Simulation summary

gas-phase dissociation SiMeF → SiMe + F by B2GP-PLYP-D3(BJ)//ωB97X-D3(BJ) (remark: not checked against measurements) → bond dissociation energy at 0 K 6.26 eV
gas-phase dissociation WO2(OMe)⁺ → WO2 + OCH3⁺ (rearranged) by ωB97M-V//ωB97X-D3(BJ) (remark: not checked against measurements; spin-contaminated) → dissociation energy at 0 K 3.18 eV
aqueous-phase [In(C7H5O2)(H2O)5]2+, pentagonal bipyramidal, singlet, ligand bound by 2 carboxyl O; ligand, in any protonation state: benzoate by B3LYP-D4/C-PCM with 12 explicit outer waters → mean bond length from In to the ligand's carboxyl O 2.345 Å, mean bond length from In to water 2.236 Å, number of hydrogen bonds donated to the outer waters 10, number of hydrogen bonds accepted from the outer waters 5
bare Ir(111), C atom (in C4MoO4; bonded to O and Mo, and to Ir of the surface) of reacted Mo(CO)6 (split into C4MoO4 (on Ir) and 2 × CO (on Ir)), coverage 0.98 per nm² by r²SCAN ΔSCF on r²SCAN+rVV10 geometries (remark: its lab check passed, but had no case like this; other products may be lower) → core-level C 1s binding energy (from the Fermi level, calibrated to one measured line) 285.38 eV
(0001) facet of wurtzite-type ZnO bearing 5.6 bridging hydroxyl (OH) groups per square nanometer, full inhibitor layer of (dimethylamino)trimethylsilane (bound by SiMe3(NMe2) + H* → SiC3H9* + C2H7N), A = 1.44 nm², θ = 2.8 molecules nm⁻² by r²SCAN+rVV10 (remark: this layer may not form) → highest occupied level of the slab (relative to vacuum) -4.99 eV, lowest unoccupied level of the slab (relative to vacuum) -3.34 eV
amorphous InGaZnO_x (In/Ga/Zn molar ratio 4/2/3), Zn atom (neighbours O at 1.90, 1.90 and 2.07 Å; nearest metal In at 2.89 Å; 2.14 Å from the defect) at an O vacancy (charge +1; the missing O was bonded to 1 In, 1 Ga and 1 Zn; nearest metals In at 1.5 Å, Zn at 2.1 Å, Zn at 2.8 Å, Ga at 3.2 Å and Ga at 3.4 Å) by LAK on r²SCAN geometries (remark: a learned potential made the glass; this form is never the stable one in HSE06) → net s spin on the atom (in its PAW sphere) 0.011 electrons, net p spin on the atom (in its PAW sphere) 0.020 electrons, net d spin on the atom (in its PAW sphere) 0.013 electrons
low quartz (O2Si), interstitial Au, charge +2, spin 1/2, about C2 symmetry, nucleus: O with 2 Si at 1.64 to 1.66 Å, 2.47 Å from the atom with the most spin, mean of 2 alike by HSE06 → principal ¹⁷O hyperfine value (smallest in size) -16.8 MHz, principal ¹⁷O hyperfine value (middle in size) -16.9 MHz, principal ¹⁷O hyperfine value (largest in size) -56.6 MHz, core-polarization part of the isotropic ¹⁷O hyperfine coupling 10.6 MHz
a free-standing (001) film of 6 cation layers cut from polar orthorhombic (Pca21) Hf0.5Zr0.5O2, polar axis c, Hf and Zr in alternate planes, 1×2 cell, with 2 × (OH⁻ added on the positive face and H⁺ added on the negative face), doped with 2 N for O and 1 O vacancy per 53 Å² cell, dopants in the outermost cation layer at the polarization's positive face by PBEsol on r²SCAN+rVV10 geometries (remark: not checked against measurements; includes a lasting rearrangement of the host; sensitive to the arrangement of H) → change on doping in the vacuum-level step (polarization's positive face minus polarization's negative face) 0.32 eV
Si(100)-2×1 surface saturated with H–Si–Si–OH dimers, all oriented the same way within a row, surface Si atom (bonded to O and 3 Si; 1.5 Å below the surface's top heavy atom; one of 4 alike) by HSE06 ΔSCF on r²SCAN+rVV10 geometries → core-level Si 2p3/2 binding energy (from the vacuum level, calibrated to one measured line) 104.65 eV, core-level Si 2p3/2 binding-energy shift (relative to the substrate's own line) 0.97 eV
isolated neutral Be–Xe atom pair, lowest-energy state found, with respect to the isolated atoms by scalar-relativistic ωB97M-V (remark: not checked against measurements) → interaction energy (2.6 Å apart) 0.661 eV, interaction energy (2.8 Å apart) 0.401 eV, interaction energy (3 Å apart) 0.232 eV, interaction energy (3.25 Å apart) 0.106 eV, interaction energy (3.5 Å apart) 0.039 eV, interaction energy (3.75 Å apart) 0.005 eV
4H-CSi, pair made of a N substitutional on C and interstitial N, 4H polytype, charge 0, on the C site with 4 Si at 1.88 to 1.90 Å, atom: Si with 1 N at 1.69 Å and 3 C at 1.85 to 1.88 Å, 1.7 Å from the defect by r²SCAN → Bader charge of Si (ground state) 2.83 e, change in the Bader charge of Si (from the perfect crystal) 0.10 e
an O vacancy with added NH near the interface of amorphous SiO2 on amorphous InGaZnO4 (model 2), 0.5 Å into the amorphous InGaZnO4 from interface 1 by HSE06 (remark: one site in one model; shallow levels aren't counted; the passivant doesn't stay bonded at the defect; includes a wider rearrangement of the stack) → stable charge with the Fermi level at the VBM of amorphous InGaZnO4 3 e, stable charge with the Fermi level at the CBM of amorphous InGaZnO4 0.00 e
bare Mo(110) versus amorphous Si3N4 with 4.3 NH2 and 4.3 NH per nm², initial uptake of Mo(CO)6 after the inhibitor butyl(dimethylamino)dimethylsilane (100 Pa; a layer with a one-molecule gap in each cell wherever it stays), precursor at 10 Pa by transition-state theory on optB88-vdW//r²SCAN+rVV10 (no better than guessing on published processes) (remark: r2SCAN+rVV10 missed its lab check on sticking probabilities; first steps on ideal surfaces, not a film's selectivity; one patch of a glass that a learned potential made; the slab has a lower form; this approach missed its lab check on selectivity; uptake on Mo(110) may be too high) → log10 of the uptake rate on Mo(110) over that on Si3N4 (150 °C) 10.4, log10 of the uptake rate on Mo(110) over that on Si3N4 (250 °C) 9.2, log10 of the uptake rate on Mo(110) over that on Si3N4 (350 °C) 8.4
tetragonal Si2W (No. 139), Na substitutional on W, chemical-potential range limited by precipitation of the pure elements or by vacancies forming spontaneously, without other compounds as competing phases by PBEsol on r²SCAN geometries (remark: not checked against measurements; may not be converged with the cell's size) → solution energy (W-rich, Na from bulk Na) 4.21 eV, solution energy (Si-rich, Na from bulk Na) 2.87 eV
slab model of the monoclinic ZrO2 (001) surface (P21/c, free-standing, 6 cation layers), with 2 adsorbed HCl per face in a 27 Å² surface unit cell by r²SCAN+rVV10 (remark: not checked against measurements) → mean bond length of O bound to 4 cations (at the surface) 2.23 Å, mean Bader charge of O bound to 4 cations (at the surface) -1.36 e, mean bond length of OH bound to 2 cations (at the surface) 2.08 Å, mean Bader charge of OH bound to 2 cations (at the surface) -0.65 e
initially bare anatase TiO2(101), after replacing 7.8 O per nm² by S, 1.16 nm² surface cell by r²SCAN+rVV10 → highest occupied level of the slab's upper half (relative to vacuum) -6.60 eV, lowest unoccupied level of the slab's upper half (relative to vacuum) -5.79 eV